RPBE//rev-vdW-DF2 run on cyclic adsorbate cyclo[CH2CH2CH2CHCHCH] on a Mo(110) slab (remark: the same calculation in rev-vdW-DF2 missed its lab check) finished: ΔEf [CH4(g)/H2(g) reference] = 5.95 eV
rev-vdW-DF2 run on CH3C(C)CHC(C)CH3 adsorbed on the Ru(0001) surface (remark: this method missed its lab check) finished: ΔEf [CH4(g)/H2(g) reference] = 4.64 eV